(1 0 0) InLu₂Pd₂ surface in P4/mbm, 7.5 Å film by PBEsol → surface energy 1.5 J/m²
(11-20) ordered Cd₀.₅Zn₀.₅O surface in P3m1, 3.4 Å film by MACE-MPA-0+D3(BJ) (machine-learned potential) → surface energy 0.8 J/m²
(11-20) Bi₂SnZn surface in R3m, 9.2 Å film by PET-OMat-S (machine-learned potential) → surface energy 0.3 J/m²
MoCoSi in F-43m, (110) surface, 7.8 Å film by PBEsol (remark: doubtful: it includes the strain energy of another functional's geometry) → surface energy 2.1 J/m²
(11-20) ordered Mg₀.₂₅Zn₀.₇₅O surface in R-3m, 6.1 Å film by r²SCAN (remark: doubtful: it includes the strain energy of another functional's geometry) → surface energy 1.8 J/m²
(1 1 0) Al₂RhRu surface in P4/mmm, 4.2 Å film by PBEsol → surface energy 2.6 J/m²
(1 1 0) MgO surface, 19.3 Å film by PBEsol (remark: doubtful: it includes the strain energy of another functional's geometry) → surface energy 2.4 J/m²; vs observed: MgO (Fm-3m): mean surface energy 1.2 J/m² (298 K)
moncheite (PtTe₂), (11-20) slab, 10.1 Å film by revPBE (remark: doubtful: it includes the strain energy of another functional's geometry) → surface energy 0.6 J/m²
ceria (CeO₂) in Fm-3m, (1 1 1) slab, 6.3 Å film by RPBE → surface energy 0.5 J/m²; vs observed: CeO2 (Fm-3m): mean surface energy 0.86 J/m² (surface enthalpy, hydrated surface, averaged over facets, calorimetry on nanoparticles)
(1 1 0) B1 PbS surface, 6.4 Å film by PET-MAD-S 1.6 (machine-learned potential) → surface energy 0.7 J/m²
(0 0 1) rock salt BaO surface, 11.2 Å film by rigid-ion Morse (force field) → surface energy 0.6 J/m²
(10-10) Au₅CuSn₆ surface in P-3m1, 7.5 Å film by PET-OMAD-S (machine-learned potential) → surface energy 0.7 J/m²
(10-10) AuCuSb₂ surface in P-3m1, 14.8 Å film by PBEsol+D3 (remark: doubtful: it includes the strain energy of another functional's geometry) → surface energy 1.0 J/m²
(11-20) C₂HfSi surface in R3m, 6.6 Å film by PBE (remark: doubtful: it includes the strain energy of another functional's geometry) → surface energy 1.5 J/m²
(1 0 0) B₂Te₅ surface in I4/m, 11.5 Å film by PBEsol → surface energy 0.3 J/m²
(0 0 1) bcc Fe surface in Im-3m, 7.1 Å film by PBEsol (remark: doubtful: it includes the strain energy of another functional's geometry) → surface energy 3.2 J/m²; vs observed: Fe (δ, Im-3m): mean surface energy 1.91 J/m² (at melting point, in argon, zero creep)
(0 0 1) B1 AlN surface, 18.2 Å film by PBE (remark: doubtful: it includes the strain energy of another functional's geometry) → surface energy 1.2 J/m²
(1 0 0) FeSeTe surface in Pmn2₁, 7.4 Å film by PBE (remark: doubtful: it includes the strain energy of another functional's geometry) → surface energy 1.0 J/m²
(10-10) WZ AlAs surface, 6.9 Å film by SCAN (remark: doubtful: it includes the strain energy of another functional's geometry) → surface energy 0.8 J/m²
(1 0 0) HfNTi surface in Cmmm, 13.9 Å film by PBE → surface energy 2.2 J/m²
(11-20) Al₃NiPt surface in P3m1, 8.3 Å film by LDA (remark: doubtful: it includes the strain energy of another functional's geometry) → surface energy 1.8 J/m²
NbWSi4 in C2/m, (100) surface, 4.0 Å film by PBEsol → surface energy 2.4 J/m²
(0001) α-quartz O₂Si surface in P3₂21, 9.1 Å film by MACE-MPA-0 (machine-learned potential) → surface energy 2.2 J/m²; vs observed: O2Si (quartz, P3121): mean surface energy 0.78 J/m² (powder)
(1 1 0) NTi surface, 4.5 Å film by PBE → surface energy 2.8 J/m²
(11-20) ordered PdSe₀.₅Te₀.₅ surface in P-6m2, 8.1 Å film by LDA (remark: doubtful: it includes the strain energy of another functional's geometry) → surface energy 0.7 J/m²
(1 0 0) FeLiP surface in P4/nmm, 5.5 Å film by WC (remark: doubtful: it includes the strain energy of another functional's geometry) → surface energy 1.8 J/m²
(1 0 0) Si₂TaTi surface in Immm, 8.9 Å film by r²SCAN (remark: doubtful: it includes the strain energy of another functional's geometry) → surface energy 2.1 J/m²
(0 1 0) CoGeNiSi surface in Pmc2₁, 11.6 Å film by LDA (remark: doubtful: it includes the strain energy of another functional's geometry) → surface energy 2.3 J/m²
(1 0 0) epsilon-Cu₃Sn surface in Pmmn, 6.3 Å film by PET-OMat-S (machine-learned potential) → surface energy 1.0 J/m²
(1 1 0) MnZn surface in Pm-3m, 8.3 Å film by LDA (remark: doubtful: it includes the strain energy of another functional's geometry) → surface energy 2.2 J/m²
(1 0 0) AlN₃Sc₂ surface in Cmc2₁, 10.6 Å film by PBEsol → surface energy 1.6 J/m²
(0 1 0) ordered MgSe₀.₂₅Te₀.₇₅ surface in Cm, 6.8 Å film by PBE → surface energy 0.3 J/m²